Simulation summary

CdSnAs2 (P-4m2) by LDA (VWN) → calculated E_g 0.00 eV; vs lab value: CdSnAs2 (chalcopyrite, I-42d): band gap = 0.26 eV (0 K)